Calculated properties

Crystal & Symmetry & System & Method & Remark & Result \\
\hline
Be-substituted rocksalt MgO (1 Be_Mg per 16-f.u. cell) & - & (001) film at -2% biaxial strain, space group Cm, pseudocubic axes a ≤ b, single domain at 0 K and fixed strain & DFT (PBEsol) & the same calculation in r2SCAN+rVV10 missed its lab check; r2SCAN+rVV10 misses the rise in permittivity seen in real (Be,Mg)O films & average static dielectric constant 10.8; out-of-plane ε(0) 12.8; zero-frequency relative permittivity along a 9.83; static κ along the b axis 9.83; zero-frequency relative permittivity for E ∥ c 12.8 \\
alpha-quartz SiO2 & - & V_{O}-F_{O} associate, charge -1, atom: Si with 3 O at 1.68 to 1.75 Å, 1 F at 1.72 Å and 1 Si at 2.37 Å, 1.2 Å from the defect & r2SCAN meta-GGA & - & ground-state q_Bader(Si) 2.89 e; Δq_Bader(Si) relative to the pristine bulk -0.34 e \\
C2H5* → CH3CH* + H* on the Ni/Si-terminated NiSi(010) surface (lattice parameters b < a < c) & - & - & harmonic transition-state theory on r²SCAN+rVV10//rev-vdW-DF2 & the same calculation in rev-vdW-DF2 missed its lab check on barriers & log10 kf(200 °C) in s⁻¹ 0.0; log10 kf(300 °C) in s⁻¹ 2.3; log10 kf(400 °C) in s⁻¹ 4.0; log10 of the reverse rate constant in s⁻¹ at 300 °C, per site at unit coverages 0.5 \\
Si(111), with one H on each top Si atom & - & etch step (*Si)SiF3 + F2(g) → *SiF + SiF4(g) (F2 breaking the last Si-Si back bond; once the site has reacted with 2 HF), 1.15 nm² cell & ωB97M-V//r²SCAN+rVV10 & not checked against measurements & reaction energy ΔE = E(separated products) − E(separated reactants) -8.16 eV \\
gas-phase dissociative electron attachment e⁻ + TiCp(NH2) → Ti(NH2) + Cp⁻ & - & - & B2GP-PLYP-D3(BJ)//ωB97X-D3(BJ) & not checked against measurements & reaction threshold energy from thermochemistry at 0 K 2.68 eV \\
gas-phase ion-pair formation e⁻ + GeF(dmamp) → GeF⁻ + dmamp⁺ (rearranged) + e⁻ & - & dmamp: 1-dimethylamino-2-methyl-2-propoxo & r²SCAN-D4//ωB97X-D3(BJ) & not checked against measurements & reaction threshold energy from thermochemistry at 0 K 8.35 eV \\
reduced-density amorphous InGaZnO4 (ρ = 5.53 g cm⁻³) & - & Zn atom (bonded to 4 O at 1.90 to 2.06 Å), defect-free quenched configuration #5 & r²SCAN with semicore states & such values missed their lab check; a learned potential made the glass & ⁶⁷Zn quadrupolar coupling constant C_Q -22.4 MHz \\
amorphous indium gallium zinc oxide with an atomic ratio of In:Ga:Zn = 4:1:1 & - & In atom (neighbours O at 2.05, 2.09, 2.14 and 2.20 Å; H at 1.85 Å; nearest metal In at 3.08 Å; 1.85 Å from the defect) at interstitial H (charge -1; as H on metal; nearest metals In at 1.9 Å, In at 2.1 Å, In at 2.9 Å, In at 3.0 Å and Zn at 3.4 Å) & HSE06 on r²SCAN geometries & such values missed their lab check, which had only other elements; a learned potential made the glass; usually not the lowest form at this charge & ¹¹⁵In nuclear quadrupole coupling constant (C_Q) 254 MHz; EFG asymmetry parameter η 0.40 \\
2H-AlN & - & point defect C_{i}, N↑ − N↓ equivalent to 2 μB at q = 0 and 1 μB at q = -1, higher-lying local minimum at q = 0 & DD-r²SCAN & the spin is unsure; such values missed their lab check & full width at half maximum of the emission band at 0 K for electron capture at charge 0 0.61 eV; emission FWHM at 0 K for hole capture in charge state -1 0.59 eV \\
bare Mo(110) & - & Cl atom (in Cl3Ti; bonded to Ti, and to 2 Mo of the surface; Cl-Ti 2.48 Å, Cl-surface Mo 2.61 Å) of the adsorbed product of the step TiCl4 → TiCl3* + Cl*, coverage 0.89 per nm² & r²SCAN ΔSCF on r²SCAN+rVV10 geometries & its lab check passed, but had no case like this; the product may have lower forms & binding energy Eb of the chlorine 2p3/2 level with respect to the Fermi energy after calibration to one experimental line 199.65 eV \\
gas-phase reaction BF2Cl → BF2 + Cl & - & - & a collision-limit estimate on PBE0-D3(BJ) & not checked against measurements & maximum possible log10 k∞ at 200 °C, k∞ in s⁻¹ -38.5; maximum possible log10 k∞ at 300 °C, k∞ in s⁻¹ -28.8; maximum possible log10 k∞ at 400 °C, k∞ in s⁻¹ -22.0 \\
HfSi2 & #63 & point defect N_{i} & PBEsol + defect scattering theory & not checked against measurements & Δρ0,avg/c in the dilute limit 37.5 μΩ cm per at.% \\
SiCl2F2(ads) → SiCl2F(ads) + F(ads) on Si-terminated C54-phase TiSi2(111) & - & - & harmonic transition-state theory on optB88-vdW//rev-vdW-DF2 & the same calculation in rev-vdW-DF2 missed its lab check on barriers; DFT didn't follow the whole path & log10 kf(200 °C) in s⁻¹ 4.7; log10 kf(300 °C) in s⁻¹ 5.9; log10 kf(400 °C) in s⁻¹ 6.8; log10 of the reverse rate constant in s⁻¹ at 300 °C, per site at unit coverages 3.7; log10 of the reaction probability per gas-surface collision at 300 °C -6.9 \\
isolated neutral H–K atom pair & - & lowest state found, E_int/Vnn, with Vnn the nuclear repulsion energy & scalar-relativistic r²SCAN & not checked against measurements & screening function φ(0.05 Å) 0.717; screening function φ(0.07 Å) 0.644; screening function φ(0.1 Å) 0.551; screening function φ(0.125 Å) 0.488; screening function φ(0.15 Å) 0.437; screening function φ(0.2 Å) 0.361 \\
bare Cu(111) & - & C atom (in CH3In; bonded to 3 H and In) of reacted InMe3 (split into CH3In (on Cu) and 2 × CH3 (on Cu)), coverage 1.14 per nm² & r²SCAN ΔSCF on r²SCAN+rVV10 geometries & its lab check passed, but had no case like this; other products may be lower; the hole is probably overscreened in this small cell; a charge-transfer final state, so the main line may lie higher & binding energy Eb of the carbon 1s level with respect to the Fermi energy after calibration to one experimental line 283.92 eV \\
gaseous As(iPr)Cl2 & - & name: dichloro(isopropyl)arsine & ωB97M-V//ωB97X-D3(BJ) & - & weight of As-centered 4p orbitals in the relaxed anion's excess-electron orbital 77 %; weight of Cl-centered 3p orbitals in the relaxed anion's excess-electron orbital 19 %; RMS radius of the excess-electron orbital in the relaxed anion 1.9 angstrom \\
alpha-Al2O3 & - & point defect F_{O}, charge 0, spin 1/2, about C2 symmetry, nucleus: Al with 5 O at 1.82 to 2.02 Å, with the most spin, mean of 2 alike & HSE06 hybrid DFT & this charge is never the stable one; the isotropic part lacks core polarization & smallest-magnitude principal component of A(²⁷Al) 568 MHz; ²⁷Al principal hyperfine constant Aii (middle in magnitude) 569 MHz; ²⁷Al principal hyperfine constant Aii (largest in magnitude) 637 MHz \\
reaction Rh(cod)(Cp)* → Rh(cyclo[CCHCHCHCH])(cod)* + H* on Rh(111) & - & cod: 1,5-cyclooctadiene & RPBE//rev-vdW-DF2 & the reactant is unbound in this method, so this means little & Ea from the adsorbed reactant 0.65 eV \\
clean, distorted cubic TaN(100) surface & - & surface Ta atom (bonded to 5 N, and to O of the adsorbate; 0.6 Å below the adsorbate-free surface's top heavy atom) beside intact adsorbed MeOH, at a coverage of 0.65/nm² & PBEsol ΔSCF on r²SCAN+rVV10 geometries & its lab check passed, but had no case like this; the thin slab distorts; the surface is metastable, as it has a lower form; the slab is probably too thin, so it may be 0.4 eV off; its calibration, in a metal, may not carry over & binding energy Eb of the tantalum 4f7/2 level with respect to the Fermi energy after calibration to one experimental line 23.77 eV \\
fcc Ca & #225 & geometry optimized at the r²SCAN level & r2SCAN meta-GGA & - & ballistic-limit conductance per cross-sectional area, current crossing the (001) plane 0.617 ×10¹⁵ S/m²; ballistic-limit conductance per cross-sectional area, current crossing the (110) plane 0.581 ×10¹⁵ S/m²; ballistic-limit conductance per cross-sectional area, current crossing the (111) plane 0.576 ×10¹⁵ S/m² \\
β-Si3N4(0001) with 6.0 NH2 and 6.0 NH per nm² & - & band of the scissor of NH2 bonded to two Si (one mode per cell) at the reacting site after the step N-H* + MoF6 → N-MoF5* + HF, 1.5 nm² cell & DFT (PBEsol) & not checked against measurements; the product may have lower forms; rough, from few k-points & per-cell infrared absorption intensity summed over x and y in the surface plane 110 km/mol \\
reaction Al(CH3CH(CH2)CH3)3Cl* + TiCl3* → Al(CH3CH(CH2)CH3)2Cl* + Ti(CH3CH(CH2)CH3)Cl3* on Al-terminated γ-TiAl(110) & - & - & rev-vdW-DF2 & - & length of the breaking Al-C bond in the transition state 3.03 angstrom; length of the forming C-Ti bond in the transition state 3.00 angstrom; magnitude of the imaginary vibrational wavenumber at the saddle point, slab kept rigid 73 cm-1; net atomic Bader charges summed over the adsorbate in the transition state -2.01 e; change in forward activation energy on including zero-point energy 0.04 eV \\
splitting of a free V(O)H2 molecule into neutral VH2 and O fragments & - & - & r²SCAN-D4//ωB97X-D3(BJ) & not checked against measurements & bond dissociation energy at 0 K 6.64 eV \\
gas-phase dissociation MoOCl(OMe) → MoOCl + OCH3 & - & - & PBE0-D3(BJ)//ωB97X-D3(BJ) & not checked against measurements & bond dissociation energy at 0 K 3.95 eV \\